[r²SCAN+rVV10] C4H8N16O2 (space group P-1): E_hull = 469 meV/atom, cohesion energy = 4.25 eV/atom, density = 1.84 g/cc
[r2SCAN] NdCuAl3 (space group I4mm): R(450 nm) = 58 %, R(550 nm) = 58 %, R(633 nm) = 57 %, R(650 nm) = 57 %
[r2SCAN] BaOs2O6 (space group P-31m): average Ba Bader charge = 1.71 e, average Os Bader charge = 2.32 e, average O Bader charge = -1.06 e
[r²SCAN+rVV10] La6PtS5 (space group C2/m): average La Bader charge = 1.60 e, average Pt Bader charge = -1.94 e, average S Bader charge = -1.53 e
[r²SCAN+U+rVV10] KLiFe2Br8 (space group P-3): formation energy = -1.05 eV/atom
[r2SCAN] Y2RhPtGa4 (space group Amm2): width of the hyperbolic region = 0.00 eV, average imaginary part of the interband relative permittivity (800–2500 nm) = 23
[r²SCAN+rVV10] SiTe (space group C2): average Si Bader charge = 0.51 e, average Te Bader charge = -0.51 e
[r²SCAN+rVV10] C30H28Cu2N6O12 (space group P-1): minimum copper–oxygen bond distance d_min = 1.94 Å
[r²SCAN+rVV10] NaAlPo2 (space group I4/mcm): minimum aluminum–polonium bond distance d_min = 2.74 Å, shortest Na–Na bond length = 3.50 Å
[r²SCAN+rVV10] K3HPo (space group Pm-3m): mean atomic volume = 31.1 Å^3/atom
[r²SCAN+rVV10] Ba3P2 (space group I-42d): formation energy = -1.26 eV/atom [observed: Ba3P2 (phase not stated): formation enthalpy = -118 kcal/mol (298 K)]
[r2SCAN] Au4BiSb (space group F-43m): Fermi-level DOS including spin-orbit effects = 0.26 per eV per atom